1. clean InAs(001)(2×4)-β2, neutral Zn atom on In's site, cell cross-section 2.96 nm² parallel to the surface: r2SCAN+rVV10 (remark: a carrier lies partly on the slab's underside) mean length of the Zn atom's bonds to the host (in the second atomic layer (a fourfold site)) 2.52 Å, mean length of the Zn atom's bonds to the host (in the second atomic layer (a threefold site)) 2.42 Å, mean Zn-host bond length, fourth atomic layer 2.47 angstrom, average bond length between a Zn atom in the sixth atomic layer and its host neighbors 2.46 angstrom